DFT (PBEsol) predicts that NiHfGe (10-10) (P6<sub>3</sub>mc) (3.5 Å slab) has a surface energy of 2.28 J/m².
r²SCAN+SOC predicts that the (110) face of WN (tungsten mononitride) (Pm-3m) (6.7 Å slab) has a density of states within about 0.2 eV of the Fermi level of 0.553 states/eV per atom.
HSE06 hybrid DFT gives a substitutional Na impurity at the Rb site (NaRb) in ordered Cs<sub>1.5</sub>Rb<sub>0.5</sub>KBi (P3m1) (substituted fraction x = 1/4) (remark: doubtful: it includes the strain energy of another functional's geometry) a substitution energy of 0.29 eV.
PET-MAD-S 1.6 (machine-learned potential) predicts that the (100) surface of CaRh2Al2 (P4/mbm) (3.7 Å film) has a surface energy of 1.95 J/m².
r²SCAN+SOC gives the (11-20) surface of La4In3 (R-3) (14.6 Å film) a density of states within about 0.2 eV of the Fermi level of 0.843 states/eV per atom.
r2SCAN meta-GGA gives the (11-20) surface of BaGa (P63/mmc) (14.0 Å film) a work function of 2.72 eV.
r²SCAN+D4 predicts that In<sub>2</sub>S<sub>2</sub>Se (I4<sub>1</sub>md) has a calculated widest gap near the Fermi level of 2.166 eV and a calculated gap between filled and empty levels of 2.166 eV.
DFT (PBEsol) predicts that a neutral P vacancy (next to 1 Nb and 5 Ta) in TaNbP2 (Pc) (32-atom cell, from the pure elements) has a defect formation energy of 4.63 eV.
r2SCAN meta-GGA predicts that a substitutional Y impurity at the Lu site (YLu) in CuLuSi (P6<sub>3</sub>/mmc) (substituted fraction x = 1/8) has a lattice constant a of 4.068 Å, a lattice constant c of 7.335 Å, a mean distance from the doped site to its 12 nearest neighbours of 3.003 Å and a change in volume per atom of 0.923 %.
r2SCAN meta-GGA predicts that AlGaNP (110) (Pmc2<sub>1</sub>) (12.1 Å slab) has an electron affinity of 3.89 eV.
r²SCAN+D3(BJ) gives W2Mo2S5Te3 (Pm) a lattice constant a of 5.703 Å, a lattice constant b of 3.297 Å and a lattice constant c of 13.10 Å.
DFT (PBEsol) gives IrZn<sub>7</sub>Cr (Imm2) a net moment of 0.29 μB per atom.